{"formula": "Sc2Te3 (scandium sesquitelluride)", "sg": "R-3c", "case": "(0001) facet, d_slab = 9.9 Å", "xc": "HISS", "remark": "doubtful: it includes the strain energy of another functional's geometry", "surface energy [J/m^2]": 0.06}
{"formula": "CdSnO3", "sg": "Pnma", "case": "(100) surface, 11.2 Å film", "xc": "MACE-MPA-0 (machine-learned potential)", "surface energy [J/m^2]": 1.08}
{"formula": "Y2Se3 (diyttrium triselenide)", "sg": "Fddd", "case": "(001) facet, d_slab = 12.1 Å", "xc": "SG4", "remark": "doubtful: it includes the strain energy of another functional's geometry", "surface energy [J/m^2]": 0.47}
{"formula": "NiSn2", "sg": "Pnma", "case": "(010) facet, d_slab = 8.0 Å", "xc": "r2SCAN+rVV10", "surface energy [J/m^2]": 1.06}
{"formula": "Ti2TaAl3", "sg": "Cmmm", "case": "(010) facet, d_slab = 17.8 Å", "xc": "HSE", "remark": "doubtful: it includes the strain energy of another functional's geometry", "surface energy [J/m^2]": 1.74}
{"formula": "Hf3Si", "sg": "Pm-3m", "case": "(111) facet, d_slab = 4.9 Å", "xc": "r²SCAN", "surface energy [J/m^2]": 1.81}
{"formula": "NbWMo4", "sg": "Cmm2", "case": "(100) facet, d_slab = 6.3 Å", "xc": "HISS", "remark": "doubtful: it includes the strain energy of another functional's geometry", "surface energy [J/m^2]": 3.86}
{"formula": "YNbSi", "sg": "I4/mmm", "case": "(001) surface, 15.5 Å film", "xc": "BEEF-vdW", "remark": "doubtful: it includes the strain energy of another functional's geometry", "surface energy [J/m^2]": 0.92}
{"formula": "InAl4P5", "sg": "I-4", "case": "(100) surface, 4.4 Å film", "xc": "GGA-PBEsol", "surface energy [J/m^2]": 1.19}
{"formula": "Hf3IrAl3Si2", "sg": "P-62m", "case": "(10-10) facet, d_slab = 22.7 Å", "xc": "PET-OMat-S (machine-learned potential)", "surface energy [J/m^2]": 1.56}
{"formula": "TaMoSi", "sg": "Pnma", "case": "(001) facet, d_slab = 8.0 Å", "xc": "r²SCAN", "surface energy [J/m^2]": 2.50}
{"formula": "ordered CdS0.4Se0.6", "sg": "I-4m2", "case": "(100) facet, d_slab = 6.3 Å", "xc": "r²SCAN", "surface energy [J/m^2]": 0.43}
{"formula": "AlN (aluminium nitride)", "sg": "P42/mnm", "case": "(110) facet, d_slab = 16.8 Å", "xc": "HSE", "surface energy [J/m^2]": 2.53}
{"formula": "La2SnO", "sg": "P4/nmm", "case": "(100) facet, d_slab = 9.4 Å", "xc": "GGA-PBEsol", "surface energy [J/m^2]": 0.97}
{"formula": "Sc2Pd4ZnIn", "sg": "R-3m", "case": "(10-10) facet, d_slab = 3.9 Å", "xc": "GGA-PBEsol", "surface energy [J/m^2]": 1.53}
{"formula": "arsenopyrite-type rhodium diantimonide", "case": "(001) facet, d_slab = 9.0 Å", "xc": "DFT-LDA", "remark": "doubtful: it includes the strain energy of another functional's geometry", "surface energy [J/m^2]": 1.07}
{"formula": "Pb2Ti3O8", "sg": "C2/m", "case": "(110) surface, 10.6 Å film", "xc": "LDA+U", "remark": "doubtful: it includes the strain energy of another functional's geometry", "surface energy [J/m^2]": 0.87}
{"formula": "V7Ru5", "sg": "Cmmm", "case": "(010) facet, d_slab = 12.6 Å", "xc": "r²SCAN", "surface energy [J/m^2]": 2.60}
{"formula": "AuCu5", "sg": "Cmmm", "case": "(100) surface, 3.7 Å film", "xc": "EAM (force field)", "surface energy [J/m^2]": 1.48}
{"formula": "Nb4Ru5Co", "sg": "C2/m", "case": "(110) facet, d_slab = 11.9 Å", "xc": "r²SCAN", "surface energy [J/m^2]": 2.80}
{"formula": "Hf2VN3", "sg": "P-3m1", "case": "(10-10) facet, d_slab = 5.4 Å", "xc": "optB88-vdW", "remark": "doubtful: it includes the strain energy of another functional's geometry", "surface energy [J/m^2]": 2.69}
{"formula": "Mn4ZnGaC2", "sg": "P-6m2", "case": "(11-20) facet, d_slab = 7.1 Å", "xc": "HSE", "remark": "doubtful: it includes the strain energy of another functional's geometry", "surface energy [J/m^2]": 1.86}
{"formula": "UBN", "sg": "Cmcm", "case": "(100) facet, d_slab = 7.1 Å", "xc": "GGA-PBEsol", "surface energy [J/m^2]": 2.81}
{"formula": "Ru3Co2Cu", "sg": "Amm2", "case": "(010) facet, d_slab = 3.9 Å", "xc": "GGA-PBEsol", "surface energy [J/m^2]": 2.99}
{"formula": "ordered MgS0.5Te0.5", "sg": "I-42d", "case": "(110) facet, d_slab = 10.7 Å", "xc": "PET-OMAD-S (machine-learned potential)", "surface energy [J/m^2]": 0.45}
{"formula": "CoPTe", "sg": "Pca21", "case": "(100) facet, d_slab = 5.8 Å", "xc": "GGA-PBEsol", "surface energy [J/m^2]": 0.93}
{"formula": "Hf2PbC (hafnium lead carbide)", "sg": "P63/mmc", "case": "(11-20) facet, d_slab = 5.0 Å", "xc": "HSE", "remark": "doubtful: it includes the strain energy of another functional's geometry", "surface energy [J/m^2]": 2.04}
{"formula": "orthorhombic lanthanum yttriate", "sg": "Pnma", "case": "(001) facet, d_slab = 8.8 Å", "xc": "SevenNet-0+D3(BJ) (machine-learned potential)", "surface energy [J/m^2]": 1.31}
{"formula": "InAl8", "sg": "I4/mmm", "case": "(001) facet, d_slab = 8.0 Å", "xc": "PET-OMat-S (machine-learned potential)", "surface energy [J/m^2]": 0.74}
{"formula": "YMoN3", "sg": "Pmc21", "case": "(110) facet, d_slab = 12.1 Å", "xc": "r2SCAN+D3(BJ)", "surface energy [J/m^2]": 1.66}
{"formula": "CsAsH2", "sg": "Cm", "case": "(010) facet, d_slab = 14.8 Å", "xc": "DFT-LDA", "remark": "doubtful: it includes the strain energy of another functional's geometry", "surface energy [J/m^2]": 0.17}
{"formula": "In3Se2S2", "sg": "C2/m", "case": "(001) facet, d_slab = 13.3 Å", "xc": "MS-B86bl", "remark": "doubtful: it includes the strain energy of another functional's geometry", "surface energy [J/m^2]": 0.12}